{"compound": "Ni2TeS3", "space_group": "No. 166", "method": "r2SCAN+rVV10, quasi-harmonic to first order", "vdW-corrected r2SCAN CLTE at T = 300 K, averaged over the three axes [ppm/°C]": 4.1, "average linear thermal expansion coefficient from 300 to 1000 K calculated with r2SCAN [ppm/°C]": 4.4, "r2SCAN Grüneisen parameter γ at 300 K": 0.35, "thermal pressure coefficient αK_T at 300 K calculated with r²SCAN [MPa/K]": 0.72}
{"compound": "NiSeS", "space_group": "F-43m", "method": "r2SCAN+rVV10, quasi-harmonic to first order", "vdW-corrected r2SCAN CLTE at T = 300 K, averaged over the three axes [ppm/°C]": 4.5, "average linear thermal expansion coefficient from 300 to 1000 K calculated with r2SCAN [ppm/°C]": 4.5, "r2SCAN Grüneisen parameter γ at 300 K": 0.37, "thermal pressure coefficient αK_T at 300 K calculated with r²SCAN [MPa/K]": 0.76}